Simulation summary

r2SCAN+rVV10 gives monoclinic CaPb2SnSe4 in P2/m a conduction-band density-of-states effective mass of 0.19 m_e, a conduction-band effective DOS at 300 K of 2.1e+18 cm⁻³, a CB1–CB2 separation of 0.23 eV, a m_h of 0.096 m_e, a density-of-states mass m_d* for holes of 0.090 m_e and a VB effective density of states at 300 K of 6.8e+17 cm⁻³. r2SCAN+rVV10 gives NpCl4 in I41/amd a conduction-band density-of-states effective mass of 6.4 m_e, a conduction-band effective DOS at 300 K of 4e+20 cm⁻³, a separation between the lowest conduction band and the next one of the same spin of 0.02 eV, an energy distance to the bottom of the conduction band of opposite spin of 0.86 eV, a m_h of 8.0 m_e and a density-of-states mass m_d* for holes of 7.2 m_e.